When initially bare Pd(111), after adsorbing 15.3 Br per nm² (0.79 nm² cell) is calculated with RPBE//r2SCAN+rVV10 (remark: a rebuilt layer, which a real surface needn't reach; its electronic state is in doubt; r2SCAN+rVV10 missed its lab check on level shifts; r2SCAN+rVV10's magnetism here may be an artefact), the work function (WF) is 5.31 eV and the modification-induced work function change, ΔΦ is 0.29 eV.

We ran rev-vdW-DF2//r2SCAN+rVV10 on the W(110) surface carrying 10.6 adsorbed bromine atoms per nm², with no termination before adsorption (0.85 nm² cell) (remark: r2SCAN+rVV10 missed its lab check on level shifts) and found that its work function (WF) is 4.94 eV and its modification-induced work function change, ΔΦ is -0.06 eV.